- triclinic Cu15O20As2 in P-1: HSEsol calculated band gap 1.99 eV
- TlPd2TiO5 in Pmmm: r2SCAN calculated band gap 0.00 eV
- orthorhombic Cs4CNBr3 in Aem2: HSE06 calculated band gap 5.78 eV
- tetragonal In2Ge3O2 in P-421m: r2SCAN calculated band gap 1.74 eV
- Cs9TaAs8I6 in P4: r2SCAN+rVV10 calculated band gap 2.41 eV
- trigonal Cs3Sb2Br6Cl3 in P-3m1: HSE06 calculated band gap 2.55 eV
- rhombohedral sodium metaborate (NaBO2) in R-3c: r2SCAN calculated band gap 4.91 eV
- tetragonal MnGeO4 in P42/m: HSE06 calculated band gap 2.31 eV
- Ni4AgZn4Al in P4/m: HSE06 calculated band gap 0.00 eV
- monoclinic VCu4O4 in P21/m: HSE06 calculated band gap 2.12 eV
- cubic Sc2Pd3S6 in Im-3m: rev-vdW-DF2 calculated band gap 1.37 eV
- tetragonal titanium difluoride (TiF2) in P42/mnm: HSE06 calculated band gap 2.52 eV
- orthorhombic boron trifluoride (BF3) in P212121: r2SCAN+rVV10 calculated band gap 9.41 eV
- orthorhombic cesium perchlorate (CsClO4) in Pnma: HSE06 calculated band gap 7.74 eV
- ScCoO3 perovskite: r2SCAN calculated band gap 1.28 eV
- cubic TlCsGe2Te3 in P213: HSE06 calculated band gap 1.70 eV